{"compound": "substitutional niobium at the Hf site in the 180° polarization domain wall lying on (010) in Pca2_1 HfO2", "system": "defect of charge +1 at (0, 0, 0) in paraelectric parent coordinates, one per 53 Å² of Pbca-like wall, tetragonal pattern inverted, polar layers unshifted, oxygen traversing the cation plane as the wall advances", "method": "r²SCAN+rVV10", "remark": "not checked against measurements", "clean-wall barrier for an equal wall area [eV]": 0.826}
{"compound": "OH-terminated α-cristobalite SiO2(101) bearing 4.9 single Si–OH groups per square nanometer", "system": "C atom (in a molecule with no bond to the surface; bonded to H, O and 2 C) of intact adsorbed iPrOH, surface coverage 0.61 nm⁻²", "method": "r²SCAN+rVV10", "bond distance R(C–H) [Å]": 1.10, "bond distance R(C–O) [Å]": 1.45, "smallest bond length d(C–C) [Å]": 1.51, "upper end of the C–C bond-length range [Å]": 1.52, "vertical distance above the highest heavy atom of the adsorbate-free surface [Å]": 2.4}
{"compound": "2×1-reconstructed Si(001), otherwise H-terminated", "system": "reaction GeH3CH3(g) → GeH2CH3* + H* (dissociative adsorption) at the two atoms of one dimer (bare Si and bare Si), slab model with a 2.36 nm² lateral cell", "method": "transition-state theory on HSE06-D3(BJ)//r²SCAN+rVV10", "remark": "r2SCAN+rVV10 missed its lab check on barriers", "log10 of the number of barrier crossings per second per free site from the gas at 1 Torr, 400 °C": 3.7, "log10 of the number of barrier crossings per second per free site from the gas at 1 Torr, 600 °C": 3.3, "log10 of the number of barrier crossings per second per free site from the gas at 1 Torr, 800 °C": 3.1, "log10 of the number of barrier crossings per second per free site from the gas at 1 Torr, 1000 °C": 2.9, "lg(k/s⁻¹), adsorbed state → TS, at 400 °C": 10.0, "lg(k/s⁻¹), adsorbed state → TS, at 600 °C": 10.4}
{"compound": "oxygen interstitial (O_i) in a-InGaZnO4 quenched at a rate of 3 K/ps", "system": "at a site where it rests at charge 0 as a peroxide ion, with O bonded to Ga at 1.89 Å, In at 2.19 Å, and O bonded to Zn at 1.96 Å, In at 2.25 Å, Ga at 2.33 Å, Fermi level at the conduction band minimum, against ½O2", "method": "r2SCAN", "remark": "a learned potential made the glass; not checked against measurements, and a related check on crystals missed; a single hole may be bound too weakly; one site in one model", "charged-state formation energy (q = -1) [eV]": 0.04}